Computed values

At the RPBE//rev-vdW-DF2 level, the loss of one H atom from adsorbed CH2CHCHC to the Ni(111) surface, leaving CHCHCHC* and H* (remark: not checked against measurements) shows an energy of reaction with all species adsorbed separately of 0.16 eV. According to r²SCAN, hexagonal GaN [P63mc, #186] (wurtzite-type, compressed along [2-1-10] with transverse and shear stresses relaxed to zero) (remark: past the first instability in r2SCAN) has a length of the most stretched Ga–N bond at 26.8% compressive strain of 1.902 angstrom and a length of the most stretched Ga–N bond at 27.4% compressive strain of 1.908 angstrom. According to r2SCAN+rVV10, GdScO3 in its perovskite form (epitaxial (001) film, +2% in-plane biaxial strain, P21/m symmetry) (remark: not checked against measurements; 4f levels left out) has a fractional contribution of oxygen to the valence band edge of 0.95, a relative contribution of Sc orbitals to the CB edge of 0.78, a relative contribution of Gd orbitals to the CB edge of 0.16 and a relative contribution of O orbitals to the CB edge of 0.06. At the harmonic transition-state theory on r2SCAN+rVV10//rev-vdW-DF2 level, the reaction Al(CH2CHCH2)Cl* → AlCl* + CH2CHCH2* on Al/Rh-terminated RhAl(110) (remark: the same calculation in rev-vdW-DF2 missed its lab check on barriers) shows a log10 k_fwd (s⁻¹) at 200 °C of 10.3, a log10 k_fwd (s⁻¹) at 300 °C of 10.6, a log10 k_fwd (s⁻¹) at 400 °C of 10.8 and a log10 of the reverse rate constant in s⁻¹ at 300 °C, per site at unit coverages of 7.3. According to scalar-relativistic r2SCAN, an isolated pair of neutral He and Ge atoms (lowest electronic state found, spin-unrestricted) has a ⟨S**2⟩ at r = 0.7 Å of 2.01, a ⟨S**2⟩ at r = 0.8 Å of 2.01, a ⟨S**2⟩ at r = 0.9 Å of 2.01, a ⟨S**2⟩ at r = 1 Å of 2.01, a ⟨S**2⟩ at r = 1.1 Å of 2.01 and a ⟨S**2⟩ at r = 1.2 Å of 2.01. At the harmonic transition-state theory on rev-vdW-DF2 level, loss of one I atom from adsorbed SiIOCH3 to the surface, forming SiOCH3* and I*, on Si-terminated NbSi2(10-12) (remark: this method missed its lab check on barriers; the surface itself rearranges) shows a log10 k_fwd (s⁻¹) at 200 °C of 12.6, a log10 k_fwd (s⁻¹) at 300 °C of 12.8 and a log10 k_fwd (s⁻¹) at 400 °C of 13.0. According to r2SCAN+rVV10, anatase TiO2 with 1 Pb for Ti and 2 Ta for Ti in 8 formula units (lowest arrangement found, stress-free, space group P2) (remark: not checked against measurements) has a shortest lattice parameter of 3.803 angstrom, an intermediate unit-cell length of 3.803 angstrom, a length of the longest unit-cell vector of 10.823 angstrom, a V/f.u. of 39.12 Å3 and a Δr_max from ideal atomic positions of 0.83 angstrom. According to PBEsol, anatase TiO2 with 1 Y for Ti and 1 interstitial H in 16 formula units (lowest arrangement found, stress-free) (remark: the same calculation in r2SCAN+rVV10 missed its lab check; the rutile cell can't hold a distortion that may lower it; these methods wrongly put other TiO2 phases below rutile) has a ΔE vs. rutile of -49.9 meV per formula unit. According to r²SCAN, erbium replacing zinc in B4 ZnO has a Q_Bader(Er), q = +1 of 2.10 e. According to RPBE//r2SCAN+rVV10, the etch step (*C)3Si(OH) + HF(g) + HF(g) → (*C)2SiF(OH) + *CH + HF(g) (HF breaking the Si-C back bond, with a second HF as the proton's relay) on 4H-SiC(0001), with one OH on each top Si atom (0.98 nm² cell) (remark: r2SCAN+rVV10 missed its lab check on barriers; on the hexagonally stacked one of this polytype's two terraces) has an E(TS) − E(adsorbed reactants) of 3.56 eV, an E(TS) − E(separated reactants) of 3.15 eV and an E_a,rev (from adsorbed products) of 0.92 eV. At the RPBE//r2SCAN+rVV10 level, the reaction O-GaMe2* + H2O → O-GaMe(OH)* + CH4 (co-reactant's ligand exchange; following O-H* + GaMe3 → O-GaMe2* + CH4; the grafted Ga is bonded to one O and one OH of the surface) on hydroxylated bixbyite In2O3(111) with 3.4 bridging OH/nm² (slab model with a 1.78 nm² lateral cell) (remark: not checked against measurements) shows an E_ads of the unreacted molecule (negative = bound) of -0.43 eV, a reaction energy with both reactants and products at infinite separation of -0.10 eV, an E_rxn at the most stable site found (separated products vs. separated reactants) of -1.09 eV, a ΔE_rxn from the separated reactants to the adsorbed products, prior to desorption of 0.13 eV and a desorption energy of the gas-phase product of -0.23 eV. At the rev-vdW-DF2 level, splitting of chemisorbed SiHBr2 into adsorbed SiBr2 and a hydrogen adatom on Si-terminated WSi2(112) with the tetragonal structure shows a length of the breaking Si-H bond in the transition state of 1.64 angstrom, a TS imaginary mode frequency with a frozen slab (absolute value) of 32 1/cm, a transition-state net Bader charge of the adsorbate of -0.33 e and a zero-point energy contribution to the forward activation barrier of -0.06 eV. According to ωB97M-V/SMD//B3LYP-D4, the aqueous cleavage of the In-N bond of [In(OH)3-NH2]⁻ (a cluster model of InN in an alkali) by water (+3 explicit H2O, pure H2O, hydrolysis) (remark: this method missed its lab check; the metal has fewer neighbors than in many solids, so may react far more easily than its film; the metal may hold too few waters; ωB97M-V's barriers on metals are below measured ones) has a gas-phase electronic term ΔE‡_gas of the Gibbs energy of activation at 25 °C of 27.8 kJ/mol, a continuum solvation contribution to the Gibbs energy of activation at 25 °C of 8.0 kJ/mol, a ZPE contribution to ΔG‡ at 25 °C of -4.1 kJ/mol, a thermal enthalpy contribution to the Gibbs free energy of activation at 25 °C of 0.9 kJ/mol and an entropic barrier −TΔS‡ at 25 °C of -3.8 kJ/mol. According to rev-vdW-DF2, the reaction (Cp)* → CHCHCHCHCH* on Si-terminated NiSi2(111) has a r‡(C–C), breaking bond of 2.45 angstrom, a TS imaginary mode frequency with a frozen slab (absolute value) of 374 1/cm, a transition-state net Bader charge of the adsorbate of -1.86 e and a zero-point energy contribution to the forward activation barrier of -0.12 eV. At the r2SCAN+rVV10 level, a freestanding (111)-oriented HfO2 thin film 8 cation layers thick, cut from the ferroelectric orthorhombic Pca2_1 phase (c as the polar axis, 4 O removed from each side per 45 Å² cell, 2 F added for every O removed) (remark: not checked against measurements; the k-mesh can miss a band edge) shows a bulk-based EA of the positively polarized surface of 2.83 eV and a χ (bulk CBM, P⁻ surface) of 5.19 eV. At the r2SCAN+rVV10//rev-vdW-DF2 level, SiI2OCH(CH2N(CH3)2)(CH3) adsorbed on the mixed Ni/Si-terminated NiSi(111) surface (remark: the same calculation in rev-vdW-DF2 missed its lab check) shows a formation energy (against CH4(g), NH3(g), H2O(g), SiH4(g), HI(g) and H2(g)) of 0.20 eV. At the CCSD(T)//ωB97X-D3(BJ) level, the negative-ion formation pathway V(SH) + e⁻ → SH⁻ + V in the gas phase (remark: not checked against measurements; a ground state's spin is unsure) shows a thermochemical threshold E_th(0 K) of 0.80 eV. According to r²SCAN, Ga on Hf's site in HfZrO4 [Pc] (net spin 1 μB at charge 0 and 0 μB at charge -1) (remark: the same atoms are lower as another defect; the host also self-traps holes; from an extrapolated curve; such barriers missed their lab check, and real ones can be far lower) has a classical barrier for hole capture at charge state -1 (configuration-coordinate diagram) of 0.11 eV and a Marcus barrier height for hole trapping at the defect with charge -1 of 0.14 eV. At the scalar-relativistic r2SCAN level, a pair of neutral Ne and Te atoms in vacuum (unrestricted formalism, lowest electronic state obtained) shows an excess of α over β electrons at an interatomic distance of 0.2 Å of 2, an excess of α over β electrons at an interatomic distance of 0.25 Å of 2, an excess of α over β electrons at an interatomic distance of 0.3 Å of 2, an excess of α over β electrons at an interatomic distance of 0.35 Å of 0.00, an excess of α over β electrons at an interatomic distance of 0.4 Å of 0.00 and an excess of α over β electrons at an interatomic distance of 0.45 Å of 0.00. At the DD-PBE0 on HSE06 geometries level, a vacancy of O next to interstitial H in HfSiO4 [I41/amd] (charge 0, spin 1/2, about Cs symmetry, nucleus: Hf with 7 O at 2.12 to 2.25 Å, with the most spin) (remark: hardly checked against measurements for such a metal; this charge is never the stable one; the orbital term is left out, and may be large; the isotropic part lacks core polarization) shows a Hf-177 isotropic HFCC of 66.7 MHz and an axial part (A∥ − A_iso)/2 of the ¹⁷⁷Hf hyperfine tensor of 10.0 MHz. According to ωB97X-D3(BJ), gaseous NbI4⁺ (singlet, cation of: niobium tetraiodide) has a Hirshfeld partial charge on niobium of 0.50 e and a net charge on each I atom from Hirshfeld population analysis of 0.12 e. At the rev-vdW-DF2 level, the reaction Ti(CH3)Cl3* + SiH3* → Ti(CH3)Cl2* + SiH3Cl* on the Si-terminated C54-TiSi2(111) surface (remark: this method missed its lab check) shows an E_a relative to separately adsorbed reactants of 1.10 eV. According to RPBE on rescaled r2SCAN geometries, a free-standing 0.63 nm thick (100) film of Mo [Im-3m] (4 atomic layers, with 10.1 H atoms/nm² adsorbed in an ordered layer on the top face, 300 K, current along [001]) (remark: not checked against measurements; for the clean film: functionals differ widely on its moments) has a ballistic conductance ratio G/G_clean (same crystallographic direction) of 0.821. At the r2SCAN on r2SCAN+rVV10 geometries level, a C atom (in C3H5O; bonded to 3 H and C) of reacted EtCOOH (split into C3H5O (on Ir and O) and OH (on Ir)) on Ir(111) with one fcc-bound O atom per four top-layer Ir atoms (2×2 periodicity) (coverage 0.98 × 10¹⁴ cm⁻²) (remark: other products may be lower; the hole is probably overscreened in this small cell) shows a final-state partial charge on C from Bader analysis, including the charge of the core hole of -1.12 e and a screening electrons gained by the adsorbate with the core hole (Bader count, which overstates charge transfer) of 0.43.